* Mg2SeTe in P3m1, (11-20) slab, 8.8 Å film: HISS (remark: doubtful: it includes the strain energy of another functional's geometry) surface energy 0.36 J/m²